Calculations on H interstitial in amorphous In-Ga-Zn-O (In:Ga:Zn = 2:1:1) (sample average) with HISS + transition-state theory with r2SCAN prefactors (remark: a learned potential made the glass; the activation energy is too high, to judge by measurements) yield an Arrhenius activation energy of the defect diffusivity (q = +1, 100–400 °C) of 1.37 eV. With DD-PBE0 + transition-state theory with r2SCAN prefactors, we obtain for interstitial H in amorphous Ga-Zn oxide (Ga:Zn = 5:1) (174-atom sample no. 5) (remark: a learned potential made the glass; the activation energy is too high, to judge by measurements) an Arrhenius activation energy of the defect diffusivity (q = +1, 100–400 °C) of 1.11 eV and a log10 of the diffusion pre-exponential factor D_0 in cm²/s, charge state +1, 100 to 400 °C of -2.1. Calculations on V_O in a-In-Ga-Zn-O (In:Ga:Zn = 3:1:1) (168-atom model no. 8) with HSE06 (relaxed in HSE06) + transition-state theory with r2SCAN prefactors (remark: a learned potential made the glass; not checked against measurements) yield an Arrhenius activation energy of the defect diffusivity (q = +2, 100–400 °C) of 1.54 eV and a log10 of the diffusion pre-exponential factor D_0 in cm²/s, charge state +2, 100 to 400 °C of -2.1. Calculations on H_i in a-In-Zn-O (In:Zn = 1:2) (156-atom model no. 4) with HISS + transition-state theory with r2SCAN prefactors (remark: a learned potential made the glass; the activation energy is too high, to judge by measurements) yield an Arrhenius activation energy of the defect diffusivity (q = +1, 100–400 °C) of 1.23 eV and a log10 of the diffusion pre-exponential factor D_0 in cm²/s, charge state +1, 100 to 400 °C of -0.9. With DD-PBE0 + transition-state theory with r2SCAN prefactors, we obtain for H at an interstitial site in a-Ga2O3 (180-atom model no. 5) (remark: a learned potential made the glass; the activation energy is too high, to judge by measurements; the highest saddle's energy is only estimated) an Arrhenius activation energy of the defect diffusivity (q = +1, 100–400 °C) of 1.39 eV and a log10 of the diffusion pre-exponential factor D_0 in cm²/s, charge state +1, 100 to 400 °C of -1.4. With HSE06 (relaxed in HSE06) + transition-state theory with r2SCAN prefactors, we obtain for O vacancy in low-density a-InGaZnO4 (density 4.75 g/cm³) (168-atom model no. 5) (remark: a learned potential made the glass; not checked against measurements; corrected for the glass's own relaxation) an Arrhenius activation energy of the defect diffusivity (q = +2, 100–400 °C) of 1.42 eV and a log10 of the diffusion pre-exponential factor D_0 in cm²/s, charge state +2, 100 to 400 °C of -1.7. With DD-PBE0 + transition-state theory with r2SCAN prefactors, we obtain for V_O in a-In-Ga-Zn-O (In:Ga:Zn = 1:1:2) (162-atom model no. 6) (remark: a learned potential made the glass; not checked against measurements) an Arrhenius activation energy of the defect diffusivity (q = +2, 100–400 °C) of 1.06 eV and a log10 of the diffusion pre-exponential factor D_0 in cm²/s, charge state +2, 100 to 400 °C of -1.5. Calculations on H_i in a-In-Zn-O (In:Zn = 2:1) (168-atom model no. 8) with DD-PBE0 + transition-state theory with r2SCAN prefactors (remark: a learned potential made the glass; the activation energy is too high, to judge by measurements; corrected for the glass's own relaxation) yield an Arrhenius activation energy of the defect diffusivity (q = +1, 100–400 °C) of 1.26 eV and a log10 of the diffusion pre-exponential factor D_0 in cm²/s, charge state +1, 100 to 400 °C of -0.9. Calculations on an O vacancy in amorphous In-Zn oxide (In:Zn = 5:1) (174-atom sample no. 3) with r2SCAN + transition-state theory (remark: a learned potential made the glass; not checked against measurements; corrected for the glass's own relaxation) yield an Arrhenius activation energy of the defect diffusivity (q = +2, 100–400 °C) of 1.12 eV and a log10 of the diffusion pre-exponential factor D_0 in cm²/s, charge state +2, 100 to 400 °C of -0.7. With HISS + transition-state theory with r2SCAN prefactors, we obtain for interstitial H in amorphous In-Ga-Zn oxide (In:Ga:Zn = 4:2:3) (168-atom sample no. 3) (remark: a learned potential made the glass; the activation energy is too high, to judge by measurements; corrected for the glass's own relaxation) an Arrhenius activation energy of the defect diffusivity (q = +1, 100–400 °C) of 1.41 eV and a log10 of the diffusion pre-exponential factor D_0 in cm²/s, charge state +1, 100 to 400 °C of -0.9. Calculations on V_O in a-In-Ga-Zn-O (In:Ga:Zn = 1:4:1) (174-atom model no. 2) with HISS + transition-state theory with r2SCAN prefactors (remark: a learned potential made the glass; not checked against measurements) yield an Arrhenius activation energy of the defect diffusivity (q = +2, 100–400 °C) of 1.49 eV and a log10 of the diffusion pre-exponential factor D_0 in cm²/s, charge state +2, 100 to 400 °C of -1.5. Calculations on H interstitial in amorphous In-Ga-Zn-O (In:Ga:Zn = 2:1:2) (161-atom model no. 3) with HSE06 + transition-state theory with r2SCAN prefactors (remark: a learned potential made the glass; the activation energy is too high, to judge by measurements) yield an Arrhenius activation energy of the defect diffusivity (q = +1, 100–400 °C) of 0.99 eV and a log10 of the diffusion pre-exponential factor D_0 in cm²/s, charge state +1, 100 to 400 °C of -2.5.